Computed values

Within PET-OMat-S (machine-learned potential), orthorhombic TiVGe2 in #47 (pressurized to 1.5 GPa) is found to have a cell volume per atom of 15.2 Å3/atom.